| Crystal | Space group | Case | Functional | Remark | Result |
|---|---|---|---|---|---|
| a-Si3N4 with 4.3 NH2/nm² and 4.3 NH/nm² | - | reaction N-H* + WCl5 → N-WCl4* + HCl, 1.16 nm² cell, gas at 10 Pa | transition-state theory on rev-vdW-DF2//r²SCAN+rVV10 | this method missed its lab check on sticking probabilities; includes a surface proton's move; its edge-sharing tetrahedra may be unusually reactive; one patch of a glass that a learned potential made; other bonds change too; the slab has a lower form | log10 of the site-normalised net rate (s⁻¹) at 150 °C, parallel reactions not considered 3.9; log10 of the site-normalised net rate (s⁻¹) at 250 °C, parallel reactions not considered 4.1; log10 of the site-normalised net rate (s⁻¹) at 350 °C, parallel reactions not considered 4.0; log10 of the site-normalised net rate (s⁻¹) at 450 °C, parallel reactions not considered 4.0 |
| adsorbate-free amorphous HfO2 | - | reaction SiMe3(NMe2) → SiMe3* + NMe2* (SiMe3(NMe2) = (dimethylamino)trimethylsilane), 1.19 nm² cell, gas at 10 Pa | transition-state theory on rev-vdW-DF2//r²SCAN+rVV10 | this method missed its lab check on sticking probabilities; a lower path may exist; one patch of a glass that a learned potential made | Arrhenius E_a of the reaction from the adsorbed state at 250 °C 0.87 eV; log10 of the surface reaction rate constant relative to the adsorbed state, k in s⁻¹, T = 250 °C 2.8; log10 of the rate constant of the reverse reaction in s⁻¹ at 250 °C -5.0; log10 γ (γ = reaction probability per collision) at 250 °C -2.8 |
| gas-phase silyl-transfer TS leading from the reactants WCl5 and SiH2Cl2 to the products W(SiHCl2)Cl4 and HCl | - | doublet path | ωB97X-D3(BJ) | - | distance between the H and Cl atoms of the bond being made 1.53 Å; forming-bond H-Cl Mayer BO 0.46 |
| the gas-phase abstraction SiH2I2 + CH3 → SiHI2 + CH4 | - | - | transition-state theory with Eckart tunneling on ωB97M-V//ωB97X-D3(BJ) | - | log10 of the ratio of reaction rate to collision rate at 100 °C in the high-pressure limit -5.6; log10 of the ratio of reaction rate to collision rate at 200 °C in the high-pressure limit -5.1; log10 of the ratio of reaction rate to collision rate at 300 °C in the high-pressure limit -4.7; log10 of the ratio of reaction rate to collision rate at 400 °C in the high-pressure limit -4.5 |
| wurtzite GaN with Sc on 33.3% of the cation sites | - | (0001) film at +2% biaxial strain, one quasi-random Ga32Sc16N48 cell | PBEsol | not checked against measurements | κ_⊥ (static, perpendicular to c, fixed strain) 11.76; ε_33^S (static) 15.72 |
| H–H bond cleavage (H2* → 2 H*) on Ru(0001) at a Cp precoverage of 2.5 per nm² | - | 1.59 nm² cell | rev-vdW-DF2 | this method missed its lab check on clean surfaces' barriers; the clean surface's cell may differ in width; the top lies below the separated reactants or products | ΔΔE_TS (covered − clean, each vs. gas phase) 0.03 eV |
| 3C-SiC | - | silicon self-interstitial (Si(i)), 3C polytype, charge +1, spin 1/2, about Cs symmetry, nucleus: C with 4 Si at 1.80 to 1.89 Å, 4.01 Å from the atom with the most spin | PBEsol on HSE06 geometries | this charge is never the stable one; the state is in doubt | carbon-13 contact hyperfine coupling 25.3 MHz; dipolar ¹³C hyperfine coupling constant T (A∥ = a_iso + 2T) 1.04 MHz; spin-up minus spin-down electron count in the atom's Voronoi cell 0.012 electrons |
| Mo on Ti's site in amorphous Ti35Al15N50 | - | mean over sites | PBEsol on r²SCAN geometries | not checked against measurements; a learned potential made the glass; some hops differ from the host atom's; sites were chosen for an easy hop of the host's atom | binding energy to a neighboring Ti vacancy (positive = attractive) -0.09 eV |
| Cu | Fm-3m | Ru substituting for Cu at the unstable stacking fault for 1/2[1-10] slip on (110) | r2SCAN | - | ruthenium Bader net charge at the nearest site to the fault plane -0.20 e; nearest-neighbour distance of Ru at the site closest to the fault plane 2.391 Å; Bader charge of Ru far from the fault -0.24 e; shortest bond length of Ru in the bulk-like region away from the fault 2.555 Å; ΔV_rel at a site remote from the fault plane 3.0 Å3 |
| gas-phase reaction TaCl4(Me-amd) → TaCl3(Me-amd) + Cl | - | Me-amd: N,N'-dimethylacetamidinato | ωB97M(2)//PBE0-D3(BJ) | - | bond strength as the dissociation enthalpy at T = 298 K 377.5 kJ/mol |
| t-HfO2 (101) slab in vacuum (P42/nmc, 6 cation layers) | - | indexed on a 3.6 × 3.6 × 5.2 Å cell, bare, doped with 2 Lu for Hf and 1 O vacancy per 45 Å² cell, dopants in the outermost cation layer | one-shot HSE06 on r²SCAN+rVV10 orbitals and geometries | not checked against measurements; the doped film is only metastable; the k-mesh can miss a band edge; 4f levels left out | ionisation energy I for the face near the dopant sites 7.77 eV; E_vac − E_VBM at the far surface 7.69 eV; electron affinity of the surface near the dopants 2.19 eV; E_EA at the face opposite the dopant side 2.11 eV; calculated band gap E_g (counting any surface states) 5.58 eV |
| antipolar o-ZrO2 (Pbca) with 12.5% of cation sites occupied by Gd and 12.5% by Ta | - | stress-free, one quasi-random Zr24Gd4Ta4O64 cell | r²SCAN+rVV10 | - | average effective coordination number of Gd 6.8; average first-shell bond length of Gd 2.289 Å; average effective coordination number of Zr 6.8; average first-shell bond length of Zr 2.152 Å; average effective coordination number of Ta 6.6; average first-shell bond length of Ta 2.048 Å |
| model 2 of the a-SiO2/a-InGaZnO4 interface with a nearby O vacancy and added S | - | 1.2 Å into the amorphous InGaZnO4 from interface 1 | TASK | one site in one model; one charge is only metastable; the glass itself may hold the carrier; includes a wider rearrangement of the stack; the same calculation in HSE06 missed its lab check | +1/0 CTL referenced to the VBM of amorphous InGaZnO4 -0.69 eV |
| the gas-phase reaction B(iBu)Cl2 → BHCl2 + Me2C=CH2 | - | - | PBE0-D3(BJ) | the same calculation in ωB97M-V missed its lab check; the saddle lies below the separated products | ΔH‡ (298 K), one step 129.6 kJ/mol; ΔS‡ (298 K, 1 bar), one step -19 J/(mol K) |
| wurtzite Al0.75Sc0.25N with Y on 16.7% of the cation sites | - | (0001) film at +3% biaxial strain, one quasi-random Al28Sc12Y8N48 cell, uniform polarization reversal through the layered hexagonal structure | PBEsol | the same calculation in r2SCAN+rVV10 missed its lab check; real films switch at far lower fields | E_c (intrinsic, max. path slope, forward) 8.6 MV/cm; backward intrinsic coercive field (maximum-slope estimate from the switching path) 8.7 MV/cm |
| [Fe(C2H4NO2)2(H2O)2]⁺(aq) | - | octahedral, sextet, ligand bound by 2 amine N and 2 carboxyl O; ligand, in any protonation state: glycinate | B3LYP-D4/C-PCM with 12 explicit outer waters | - | mean coordination bond length ⟨Fe–O(carboxyl)⟩ 1.994 Å; mean iron–amine nitrogen bond length 2.152 Å; mean Fe–O(water) bond distance 2.062 Å; number of H-bonds donated by the solute to the outer waters 8; number of hydrogen bonds donated to the solute by outer-shell water molecules 3 |